Calculated properties

bare bixbyite In2O3(111) surface, top In atom (originally bonded to 5 O) carrying 3 Me2amd (the surface has 3 H on its O atoms; Me2amd = N,N'-dimethylacetamidinate), 1.78 nm^2 surface supercell / r2SCAN+rVV10 (remark: a state may be metastable) / Bader charge of the In atom: 1.88 e / net Bader charge of all ligands: -1.75 e / outward displacement of the In atom: 1.73 Å / shortest bond distance from the In atom to the surface: 2.08 Å / residual coordination number of the In atom to the surface: 2